Calculations on CoRuSe2 (space group P-4m2) with r2SCAN+rVV10 yield an atomic volume of 19.0 Å^3/atom.
With r2SCAN+rVV10, we obtain for C8H13Br2NO4 (space group P21) an atomic volume of 9.9 Å^3/atom.